{"compound": "V3Mn2Al", "space_group": "P4mm", "method": "DFT-r2SCAN", "spin-wave exchange stiffness D [meV Å²]": 2000, "exchange stiffness constant [pJ/m]": 26}
{"compound": "GaNi₆Ti", "space_group": "P4/mmm", "method": "DFT-r2SCAN", "spin-wave exchange stiffness D [meV Å²]": 562, "exchange stiffness constant [pJ/m]": 1.4}
{"compound": "Ba₂CaO₆Ta", "space_group": "C2/m", "method": "DFT-r2SCAN", "spin-wave exchange stiffness D [meV Å²]": 765, "exchange stiffness constant [pJ/m]": 2.0}
{"compound": "YCu3Ni4O12", "space_group": "Im-3", "method": "DFT-r2SCAN", "spin-wave exchange stiffness D [meV Å²]": 377, "exchange stiffness constant [pJ/m]": 3.3}
{"compound": "TiRhPtSn", "space_group": "I-4m2", "method": "DFT-r2SCAN", "spin-wave exchange stiffness D [meV Å²]": 647, "exchange stiffness constant [pJ/m]": 3.6}
{"compound": "CrMoNi₂", "space_group": "P4/mmm", "method": "DFT-r2SCAN", "spin-wave exchange stiffness D [meV Å²]": 2330, "exchange stiffness constant [pJ/m]": 31}
{"compound": "beta-RuTa", "method": "DFT-r2SCAN", "spin-wave exchange stiffness D [meV Å²]": 1390, "exchange stiffness constant [pJ/m]": 9.6}
{"compound": "Sr2ZnReO6", "space_group": "I4/m", "method": "DFT-r2SCAN", "spin-wave exchange stiffness D [meV Å²]": 384, "exchange stiffness constant [pJ/m]": 1.2}
{"compound": "K₂MgO₆Rh₂", "space_group": "R-3", "method": "DFT-r2SCAN", "spin-wave exchange stiffness D [meV Å²]": 138, "exchange stiffness constant [pJ/m]": 0.75}
{"compound": "Si₄Ti₃Y₂", "space_group": "P2₁/c", "method": "DFT-r2SCAN", "spin-wave exchange stiffness D [meV Å²]": 315, "exchange stiffness constant [pJ/m]": 1.1}
{"compound": "Cs3Na2ZnF9", "space_group": "P-3m1", "method": "DFT-r2SCAN", "spin-wave exchange stiffness D [meV Å²]": 257, "exchange stiffness constant [pJ/m]": 0.81}
{"compound": "Ni₄PtSc", "space_group": "F-43m", "method": "DFT-r2SCAN", "spin-wave exchange stiffness D [meV Å²]": 474, "exchange stiffness constant [pJ/m]": 4.7}
{"compound": "Sr2YRhO6", "space_group": "Fm-3m", "method": "DFT-r2SCAN", "spin-wave exchange stiffness D [meV Å²]": 322, "exchange stiffness constant [pJ/m]": 1.9}
{"compound": "AgNi₄Sc", "space_group": "F-43m", "method": "DFT-r2SCAN", "spin-wave exchange stiffness D [meV Å²]": 322, "exchange stiffness constant [pJ/m]": 2.1}
{"compound": "CuNi2O4", "space_group": "Fd-3m", "method": "DFT-r2SCAN", "spin-wave exchange stiffness D [meV Å²]": 2030, "exchange stiffness constant [pJ/m]": 12}
{"compound": "Ag₂F₆La", "space_group": "C2/m", "method": "DFT-r2SCAN", "spin-wave exchange stiffness D [meV Å²]": 104, "exchange stiffness constant [pJ/m]": 0.27}